First-principles data

crystal & space group & method & result \\
\hline
ZrZn2O4 & C2/m, #12 & r2SCAN & formation energy -2.46 eV per atom \\
Ta2Se9 & P-1, #2 & AMSET without the carriers' screening of phonons (r²SCAN's bands fitted to HSE06's, with spin-orbit coupling) & share of polar phonons in the pure crystal's scattering of electrons at 300 K 89 %; ratio of the best axis's peak power factor with electrons at 300 K by AMSET to the worst axis's at that doping 21.2; peak power factor with electrons at 300 K by AMSET along the best axis 20.1 μW/(cm K²); conductivity with 10¹⁹ electrons per cm³ at 300 K by AMSET 17 S/cm; mobility with 10¹⁹ electrons per cm³ at 300 K by AMSET 10 cm²/(V s) \\